Within vdW-DF-C09, the (010) facet of Li$_4$AlTaO$_6$ (Amm2) (thickness t = 10.3 Å) is found to have a CBM depth below vacuum of 1.99 eV.